Simulation summary

BaZnSi (space group P6₃/mmc) | HSE06 | density of states N(E) averaged over approximately EF ± 0.2 eV: 0.132 states/eV per atom
Sc₂RuAg₂ (space group I4/mmm) | PBEsol | atomic volume: 17.2 Å3/atom
MgRuGa (space group Pmmm), (100) in-plane biaxial strain of +1.6% | PBEsol | atomic volume: 18.3 Å3/atom
InSn (space group P4/mmm) | LDA | formation energy from the elements: 0.03 eV atom⁻¹
β-TeO₃, (112̄0) in-plane biaxial strain of -4.5% | MS-B86bl | E(ε) − E(0): 50.96 meV/atom | direction-averaged in-plane stress σip (positive for tension): -15.66 GPa
CsBiTe₂ (space group R3̄m) | r2SCAN | lowest zone-center optical phonon frequency (negative if imaginary): 40.63 1/cm
In₃AlP₂Sb₂ (space group Cm) | PBEsol | formation energy from the elements: -0.14 eV atom⁻¹
Sn₂Y₂Cu₂As₃P (space group Cm) | WC (remark: doubtful: it includes the strain energy of another functional's geometry) | formation energy from the elements: -0.61 eV atom⁻¹